Calculated properties

DFT-LDA run on Ba₃TiO₅ in I4/mcm, neutral Ti-site vacancy, cell size N_atoms = 36 finished: mean radial displacement of the defect's first coordination shell (positive outward) = 0.160 angstrom, maximum change in position of a host atom = 0.225 angstrom
r2SCAN+SOC run on Sr2MgB2S6 in C2/m, (100) surface, 9.7 Å film (remark: doubtful: it includes the strain energy of another functional's geometry) finished: surface energy per unit area = 0.49 J/m^2
DFT (PBEsol) run on SnSi₃(11-20) in P3m1, H-passivated thin film, t = 4.0 Å finished: surface formation energy with respect to the bulk and H₂ molecules = 0.170 J/m^2
HSE06@PBE run on Sn₃SiO₈ in R-3 finished: computed largest gap near E_F = 2.989 eV, computed energy gap between occupied and unoccupied states = 2.989 eV
rVV10 run on WMo₂VS₆O₂ in Cm (remark: doubtful: it includes the strain energy of another functional's geometry) finished: formation energy per atom = -1.18 eV atom⁻¹
DFT (PBE) run on hcp Pb in P63/mmc, (0001) surface, 11.7 Å film (remark: doubtful: it includes the strain energy of another functional's geometry) finished: surface energy per unit area = 0.25 J/m^2; vs measured: Pb (fcc, Fm-3m): mean surface energy = 0.61 J/m² (best value, extrapolated to 0 K)
AM05 run on Zn₅S₂Se₂Te in I-4m2 (remark: without LO-TO splitting) finished: top zone-centre optical mode = 309 cm^-1
DFT (PBEsol) run on HfCoSi in F-43m finished: highest spin moment of any atom = 0.414 μB